Al [Fm-3m], kink in the B step (close-packed, with a triangular microfacet) on the (111) surface, unreconstructed, from the vicinal (9 11 5) surface with kinks 7.1 Å apart and terraces 8.2 Å wide | RPBE on rescaled PBEsol geometries (remark: the same calculation in r2SCAN+rVV10 missed its lab check; not converged with the slab's thickness or the k-mesh) | kink formation energy: 71 meV | mean distance between thermal kinks (estimated at 25 °C for independent kinks): 2.5 nm | mean distance between thermal kinks (estimated at 200 °C for independent kinks): 1.1 nm | mean distance between thermal kinks (estimated at 400 °C for independent kinks): 0.76 nm